With r2SCAN meta-GGA, we obtain for an O atom (bonded to 1 In, 1 Ga and 1 Zn; 3.63 Å from the defect) at interstitial H (charge -1; as a hydroxyl; nearest metals Zn at 2.5 Å, Ga at 2.6 Å, Ga at 2.6 Å, Zn at 2.7 Å and In at 3.0 Å) in amorphous InGaZnO4 (remark: not checked against measurements; a learned potential made the glass; it may ionize in a larger cell; metals trap two of the electrons, and in HSE06 such forms are almost never as stable as charge +1; includes a lasting rearrangement of the glass; without the cell's charged background, about 0.2 eV higher per unit of positive charge; with the core hole its sign may differ) an initial-state O 1s binding-energy shift (relative to its element's mean in the defect-free film) of 0.16 eV and an initial-state O 1s binding-energy shift (relative to the same atom without the defect) of -0.02 eV.